{"compound": "TiSiO4 (titanium orthosilicate)", "space_group": "Pmc2_1, orthorhombic", "method": "DFT (LDA)", "remark": "doubtful: it includes the strain energy of another functional's geometry", "ΔHf [eV/atom]": -3.09}
{"compound": "ReMn2Sn", "space_group": "Fm-3m", "method": "PET-OMat-S (machine-learned potential)", "ΔHf [eV/atom]": 0.28}